First-principles data

[DFT-PBEsol] BeCdHg2Zn4Se4Te4 in Fmm2: mean Be–neighbor distance (4 nearest neighbors) = 2.358 Å